{"formula": "Cr2Co", "sg": "I4/mmm", "case": "point defect Mn_Co, 1-in-9 replacement", "xc": "PET-OMat-S (machine-learned potential)", "substitution energy [eV]": 0.4}